Calculations on intermetallic Ta$_{3}$Nb$_{3}$W$_{4}$Mo$_{4}$ (#65) with HISS (remark: doubtful: it includes the strain energy of another functional's geometry) yield a Ta$_{3}$W$_{2}$Mo$_{2}$–Nb$_{3}$W$_{2}$Mo$_{2}$ mixing energy (Fmmm endmembers as reference) of 0.083 meV atom⁻¹.